Formula	Symmetry	Method	Remark	net magnetic moment μ [μB per atom]
ordered Cs0.5K0.5O	P-62m, No. 189	r²SCAN+rVV10	-	0.00
FeBPO4(OH)2	P3221	r²SCAN+U	the magnetic order is undecided	0.36
mercuric selenide (HgSe)	P42/m, No. 84	r²SCAN+rVV10	-	0.00
BiSi2B3O10	C2, No. 5	r²SCAN	-	0.00
Fe2Sc4Si3B	Cm, No. 8	r²SCAN	-	0.02
ZrU2B2N3	Cmmm, No. 65	r²SCAN	-	0.00
gallium monoxide (GaO)	C2/m, No. 12	r²SCAN	-	0.00
InTl2LiF6	Fm-3m, No. 225	HSE06	-	0.00
copper zinc silicon sulfide (Cu2ZnSiS4)	Pmn21, No. 31	PBEsol	-	0.00
Al8Ni4Mg3	Fm-3m, No. 225	PBEsol	-	0.00
Co3Sr4O9	Imm2, No. 44	r²SCAN+U	the magnetic order is undecided	0.06
YKTe2	R-3m, No. 166	r²SCAN+rVV10	-	0.00